DFT results

[r2SCAN] CmPt₂ (space group Fd3̄m), at p = 3 GPa: lowest q = 0 optical phonon frequency ν_opt (minus sign if imaginary) = 43.41 cm^-1
[PBEsol] LaRuOsSi2 (space group I-4m2): lowest q = 0 optical phonon frequency ν_opt (minus sign if imaginary) = 118.2 cm^-1